Calculated properties

* beta-silicon nitride (space group P6_3/m), rhenium dopant on a silicon site (Re_Si), charge +2, spin 1/2, about Cs symmetry, nucleus: Si with 4 N at 1.70 to 1.78 Å, 3.03 Å from the atom with the most spin, mean of 2 alike: r2SCAN on HSE06 geometries net spin within the atom's Voronoi cell 0.011 electrons
* HZO (HfZrO4) (space group Pc), iron dopant on a hafnium site (Fe_Hf), polar orthorhombic phase, Hf and Zr in alternate (001) planes, charge +1, spin 5/2, about C1 symmetry, nucleus: Zr with 7 O at 2.03 to 2.25 Å, 3.31 Å from the atom with the most spin: r2SCAN on HSE06 geometries (remark: a lower, rearranged state exists) net spin within the atom's Voronoi cell 0.004 electrons
* hafnon (hafnium silicate), vacancy–titanium defect pair (Vac_Si–Ti_Hf), charge -1, spin 1/2, about C2v symmetry, nucleus: Hf with 8 O at 2.12 to 2.18 Å, 2.14 Å from the atom with the most spin: r2SCAN on HSE06 geometries net spin within the atom's Voronoi cell -0.016 electrons
* zircon-type ZrSiO4, yttrium–yttrium defect pair (Y_Zr–Y_Zr), charge -1, spin 1/2, about Cs symmetry, nucleus: O with 1 Si at 1.60 Å and 2 Zr at 2.15 to 2.30 Å, 2.65 Å from the atom with the most spin, mean of 2 alike: r2SCAN on HSE06 geometries net spin within the atom's Voronoi cell 0.058 electrons
* monoclinic zirconia (space group P2_1/c), titanium–nitrogen defect pair (Ti_Zr–N_O), charge +2, spin 1/2, on the O site with 3 Zr at a mean 2.09 Å, about C1 symmetry, nucleus: Zr with 6 O at 2.05 to 2.27 Å and 1 N at 2.37 Å, 2.37 Å from the atom with the most spin: r2SCAN on HSE06 geometries net spin within the atom's Voronoi cell -0.005 electrons
* zinc-blende SiGe, zinc dopant on a silicon site (Zn_Si), an ordered alloy, charge -1, spin 1/2, about Cs symmetry, nucleus: Ge with 3 Si at 2.38 to 2.39 Å and 1 Zn at 2.50 Å, with the most spin: r2SCAN on HSE06 geometries (remark: probably depends on the cell's size) net spin within the atom's Voronoi cell 0.178 electrons
* zinc-blende boron nitride, chromium dopant on a boron site (Cr_B), charge -1, spin 2, about Cs symmetry, nucleus: B with 4 N at 1.50 to 1.59 Å, 2.59 Å from the atom with the most spin: r2SCAN on HSE06 geometries net spin within the atom's Voronoi cell 0.014 electrons
* 4H-silicon carbide, carbon–titanium defect pair (C_i–Ti_Si), 4H polytype, charge -1, spin 1/2, on the quasi-cubic site of Si, about Cs symmetry, nucleus: Si with 4 C at 1.80 to 1.90 Å, 2.62 Å from the atom with the most spin, mean of 2 alike: PBEsol on HSE06 geometries net spin within the atom's Voronoi cell 0.045 electrons
* indium phosphide (InP), vacancy–sulfur defect pair (Vac_In–S_P), charge 0, spin 1, about Cs symmetry, nucleus: In with 4 P at 2.54 to 2.56 Å, 2.55 Å from the atom with the most spin, mean of 2 alike: PBEsol on HSE06 geometries (remark: the ground state is unsure) net spin within the atom's Voronoi cell 0.006 electrons
* monoclinic hafnium oxide, titanium–nitrogen defect pair (Ti_Hf–N_O), charge +2, spin 1/2, on the O site with 3 Hf at a mean 2.08 Å, about C1 symmetry, nucleus: Ti with 6 O at 1.92 to 2.26 Å and 1 N at 2.01 Å, part of the defect, 2.01 Å from the atom with the most spin: PBEsol on HSE06 geometries net spin within the atom's Voronoi cell -0.025 electrons
* diamond cubic Si (space group Fd-3m), Au on Si's site next to interstitial Mn, charge 0, spin 2, about Cs symmetry, nucleus: Si with 4 Si at 2.33 to 2.36 Å, 4.83 Å from the atom with the most spin, mean of 2 alike: DD-PBE0 on HSE06 geometries (remark: sensitive to the k-mesh) net spin within the atom's Voronoi cell 0.023 electrons
* α-quartz silica, lithium–tin defect pair (Li_i–Sn_Si), charge 0, spin 1/2, about C1 symmetry, nucleus: Si with 4 O at 1.59 to 1.62 Å, 3.22 Å from the atom with the most spin: HSE06 net spin within the atom's Voronoi cell 0.004 electrons, N_s↑ − N_s↓ in the atom's PAW sphere 0.001 electrons, p contribution to the site's PAW-sphere spin magnetisation 0.001 electrons, d-orbital spin population in the atom's PAW sphere 0.002 electrons
* aluminum nitride (AlN), zirconium–zinc defect pair (Zr_Al–Zn_Al), charge -1, spin 1/2, about Cs symmetry, nucleus: Zr with 5 N at 1.99 to 2.70 Å, part of the defect and with the most spin: r2SCAN on HSE06 geometries net spin within the atom's Voronoi cell 0.618 electrons
* Si2N2O (space group Cmc21), Mn on Si's site, charge -2, spin 5/2, about C1 symmetry, nucleus: Si with 1 O at 1.56 Å and 3 N at 1.75 Å, 3.13 Å from the atom with the most spin: PBEsol on HSE06 geometries net spin within the atom's Voronoi cell 0.017 electrons
* germanium (Ge), vacancy–carbon defect pair (Vac_Ge–C_Ge), at the measured lattice, charge -3, spin 1/2, about Cs symmetry, nucleus: Ge with 4 Ge at 2.44 to 2.48 Å, 3.55 Å from the atom with the most spin: HSE06 net spin within the atom's Voronoi cell 0.040 electrons, N_s↑ − N_s↓ in the atom's PAW sphere 0.004 electrons, p contribution to the site's PAW-sphere spin magnetisation 0.023 electrons
* magnesium oxide (MgO), titanium–nitrogen defect pair (Ti_Mg–N_O), charge -1, spin 1, about C2 symmetry, nucleus: Ti with 1 N at 2.08 Å and 5 O at 2.19 to 2.20 Å, part of the defect and with the most spin: r2SCAN on HSE06 geometries net spin within the atom's Voronoi cell 1.638 electrons
* rutile TiO2 (space group P42/mnm), Ga on Ti's site next to interstitial H, charge -1, spin 1/2, about C1 symmetry, nucleus: Ti with 6 O at 1.86 to 2.05 Å, 2.88 Å from the atom with the most spin: DD-PBE0 on HSE06 geometries net spin within the atom's Voronoi cell 0.098 electrons
* bixbyite yttrium oxide, zinc dopant on an yttrium site (Zn_Y), charge +2, spin 3/2, on the Y site with 6 O at a mean 2.28 Å, about C3 symmetry, nucleus: Y with 6 O at 2.21 to 2.36 Å, 2.31 Å from the atom with the most spin, mean of 3 alike: HSE06 (remark: a lower, rearranged state exists; the ground state is unsure) net spin within the atom's Voronoi cell -0.008 electrons, N_s↑ − N_s↓ in the atom's PAW sphere -0.001 electrons, p contribution to the site's PAW-sphere spin magnetisation -0.005 electrons, d-orbital spin population in the atom's PAW sphere -0.010 electrons, N_f↑ − N_f↓ in the atom's PAW sphere 0.001 electrons
* carbon (C) (space group Fd-3m), substitutional lithium atom (Li_C), charge -2, spin 1/2, about C3v symmetry, nucleus: C with 3 C at 1.49 Å and 1 Li at 1.86 Å, with the most spin: r2SCAN on HSE06 geometries net spin within the atom's Voronoi cell 0.432 electrons
* beta-gallium oxide, titanium–lithium defect pair (Ti_Ga–Li_Ga), charge 0, spin 1/2, on the Ga site with 4 O at a mean 1.84 Å and the Ga site with 6 O at a mean 2.00 Å, about C1 symmetry, nucleus: Ti with 6 O at 1.75 to 2.21 Å, part of the defect, 4.52 Å from the atom with the most spin: r2SCAN on HSE06 geometries net spin within the atom's Voronoi cell 0.000 electrons
* θ-Al2O3 (space group C2/m), Hf on Al's site next to Mg on Al's site, charge -1, spin 1/2, on the Al site with 6 O at a mean 1.93 Å and the Al site with 6 O at a mean 1.93 Å, about C1 symmetry, nucleus: Al with 6 O at 1.82 to 1.94 Å, 3.04 Å from the atom with the most spin: r2SCAN on HSE06 geometries net spin within the atom's Voronoi cell 0.011 electrons
* hexagonal La2O3 (space group P-3m1), Ge on La's site next to N on O's site, charge +3, spin 1/2, on the O site with 4 La at a mean 2.39 Å, about C1 symmetry, nucleus: La with 7 O at 2.39 to 2.75 Å, 5.37 Å from the atom with the most spin: DD-PBE0 on HSE06 geometries net spin within the atom's Voronoi cell 0.001 electrons
* wurtzite GaN (space group P63mc), interstitial Mo, charge +1, spin 1/2, about C3v symmetry, nucleus: Ga with 4 N at 1.93 to 1.95 Å, 3.78 Å from the atom with the most spin, mean of 3 alike: DD-PBE0 on HSE06 geometries net spin within the atom's Voronoi cell 0.003 electrons
* cubic indium oxide, ruthenium dopant on an indium site (Ru_In), charge +1, spin 1, on the In site with 6 O at a mean 2.18 Å, about Ci symmetry, nucleus: In with 6 O at 2.12 to 2.29 Å, 3.34 Å from the atom with the most spin, mean of 2 alike: PBEsol on HSE06 geometries net spin within the atom's Voronoi cell 0.013 electrons